DFT results

1. tetragonal BaO2, ion: Cu, by: interstitial, directions: 1: a search for hops corrected in HSE06 (with a learned potential, which alone relaxed some or all structures) HSE06-calculated migration energy Em of Cu_i along the easiest route 0.19 eV
2. Nd2Ti2O7 pyrochlore, ion: Cu, by: interstitial, directions: 1: HSE06 (on a learned potential's structures, which DFT didn't relax again where its forces were small, with any size correction from that potential's own relaxations, and in HSE06's lattice) HSE06-calculated migration energy Em of Cu_i along the easiest route 1.43 eV
3. Mg3WO6 (R3), ion: Cu, by: interstitial, directions: 1: HSE06 (on a learned potential's structures, which DFT didn't relax again where its forces were small, with any size correction from that potential's own relaxations, and in HSE06's lattice) HSE06-calculated migration energy Em of Cu_i along the easiest route 1.61 eV
4. X2-Sc2SiO5, ion: Cu, by: interstitial, directions: 1: HSE06 (on a learned potential's structures, which DFT didn't relax again where its forces were small, with any size correction from that potential's own relaxations, and in HSE06's lattice) (remark: here with no correction for the supercell's size) HSE06-calculated migration energy Em of Cu_i along the easiest route 0.43 eV
5. La2NiPtO6 (#14): HSE06 (on a learned potential's structures, which DFT didn't relax again where its forces were small, with any size correction from that potential's own relaxations, and in HSE06's lattice) HSE06-calculated migration energy Em of Cu_i along the easiest route 0.62 eV
6. Li10Mg9Ta4O24 (P1): a search for hops corrected in HSE06 (with a learned potential, which alone relaxed some or all structures) HSE06-calculated migration energy Em of Cu_i along the easiest route 3.68 eV
7. Mg6TiO8 (#63), ion: Cu, by: interstitial, directions: 1: HSE06 (on a learned potential's structures, which DFT didn't relax again where its forces were small, with any size correction from that potential's own relaxations, and in HSE06's lattice) HSE06-calculated migration energy Em of Cu_i along the easiest route 4.85 eV
8. ScVO3 (R-3), ion: Cu, by: interstitial, directions: 1: HSE06 (on a learned potential's structures, which DFT didn't relax again where its forces were small, with any size correction from that potential's own relaxations, and in HSE06's lattice) HSE06-calculated migration energy Em of Cu_i along the easiest route 1.16 eV
9. Ca8In2O11 (P-1), ion: Cu, by: interstitial, directions: 1: a search for hops corrected in HSE06 (with a learned potential, which alone relaxed some or all structures) HSE06-calculated migration energy Em of Cu_i along the easiest route 3.44 eV
10. Mg2Ti3O8 (P4332), ion: Cu, by: interstitial, directions: 1: HSE06 (on a learned potential's structures, which DFT didn't relax again where its forces were small, with any size correction from that potential's own relaxations, and in HSE06's lattice) HSE06-calculated migration energy Em of Cu_i along the easiest route 1.99 eV
11. LiCa3YO5 (C2), ion: Cu, by: interstitial, directions: 1: a search for hops corrected in HSE06 (with a learned potential, which alone relaxed some or all structures) (remark: here with no correction for the supercell's size) HSE06-calculated migration energy Em of Cu_i along the easiest route 2.74 eV